DFT results

LDA run on scandium iodide Sc2I3 in C2/m, No. 12, neutral V_I center (site 1 of 3), 30-atom cell finished: M_tot per cell = 1 μB, largest on-site spin moment = 0.420 μB
PET-OMat-S+D3(BJ) (machine-learned potential) run on Ta2Nb4As3P3 in C2, No. 5, neutral As_Nb center (site 3 of 3), 36-atom cell, from the pure elements finished: energy of formation = 3.9 eV
HSE06 run on Sc5PSe4 in I4/m, No. 87, Br_Se center, 1 in 12 finished: mean density of states in a window of roughly ±0.4 eV centred on EF = 0.314 states/eV per atom
HISS run on intermetallic Ba2PtAuAl4(010) in Amm2, No. 38, 10.7 Å film finished: calculated energy gap = 0.0 eV
HSE06 run on HfGeTe, (100) film, about 10 Å thick finished: work function φ = 4.5 eV
HSEsol run on CoPdGe2Si2(11-20) in R3m, No. 160, 7.9 Å film (remark: doubtful: it includes the strain energy of another functional's geometry) finished: specific surface energy = 1.4 J/m2
r2SCAN run on intermetallic Mg4Cu5Zn in P4/mmm, No. 123, neutral V_Mg center (8-fold site), 40-atom cell, from the pure elements finished: energy of formation = 1.7 eV
vdW-DF-C09 run on intermetallic LaIr4Zn8 in C2/m, No. 12, Hg_Zn center (next to 4 Ir and 6 Zn), 1 in 16 finished: mean density of states in a window of roughly ±0.4 eV centred on EF = 0.412 states/eV per atom